Calculated properties

Within HSE06, an antimony-on-phosphorus substitution in Al7PAs6 (space group No. 8) (site fraction 1/5) is found to have a substitution energy of 1.10 eV.

Within LDA, the (110) face of Pb2HgO2Cl2 (space group No. 12) (11.0 Å thick film) is found to have an electron affinity χ of 3.80 eV.

A neutral Se-on-P antisite in La8P3Se5 (space group R-3m) (32-atom cell, from the pure elements) was studied in PET-MAD-S 1.6 (machine-learned potential), where its formation energy equals -0.61 eV.

Within r2SCAN, Ti2GaC (space group No. 160) is found to have a ΔHf of -0.85 eV/atom.